{"formula": "adsorbate-free Ru(0001)", "case": "reaction NMe2* → MeN=CH2* + H* (ligand's decomposition on a metal; following HNMe2 → NMe2* + H), slab model with a 1.01 nm² lateral cell", "xc": "r2SCAN+rVV10", "net Bader charge of the reacting C atom at the saddle point [e]": 0.21, "net Bader charge of the reacting N atom at the saddle point [e]": -1.05, "net Bader charge of the reacting H atom at the saddle point [e]": -0.01}
{"formula": "bare molybdenum(110)", "case": "reaction Mo(NMe2)4 → C8H23MoN4* + H* (by C-H scission; Mo(NMe2)4 = tetrakis(dimethylamido)molybdenum) at a full inhibitor layer of acetylacetone (enol) (bound by Hacac → C5H7O2* + ½ H2; 3.3 per nm²), 1.54 nm² of surface per supercell", "xc": "r2SCAN+rVV10", "remark": "an unconfirmed saddle", "net Bader charge of the reacting C atom at the TS [e]": 0.44, "net Bader charge of the reacting H atom at the TS [e]": -0.28}